Computed values

## Cu4AuSc5 in P4/mmm, (101) surface, 12.7 Å thick layer
r2SCAN results
mean distance to the nearest neighbour: 2.724 Å
distance between the film's outermost nuclei: 11.99 Å
shortest distance between two atoms: 2.549 Å

## CaRa2SeO6 in Fm-3m, (110) surface, 11.7 Å thick layer
r2SCAN results
mean distance to the nearest neighbour: 2.064 Å
distance between the film's outermost nuclei: 11.14 Å
shortest distance between two atoms: 1.724 Å

## TiCs2ClBr5 in I4mm, (100) surface, 11.2 Å thick layer
HSE06 results
mean distance to the nearest neighbour: 2.739 Å
distance between the film's outermost nuclei: 11.19 Å
shortest distance between two atoms: 2.320 Å

## KNa2Sb in Fm-3m, (110) surface, 10.9 Å film
PBEsol results
mean distance to the nearest neighbour: 3.201 Å
distance between the film's outermost nuclei: 8.703 Å
shortest distance between two atoms: 3.114 Å